Simulation summary

DFT-r2SCAN run on chalcopyrite AlGaAs2 [I-42d, no. 122] finished: energy relative to the P-4m2 phase = -0.37 meV/atom